Computed values

compound & functional & remark & thermochemical onset at 0 K [eV] \\
\hline
gas-phase ion-pair formation e⁻ + SiMeEt → SiMe⁺ + C2H5⁻ + e⁻ & CCSD(T)//ωB97X-D3(BJ) & not checked against measurements & 10.22 \\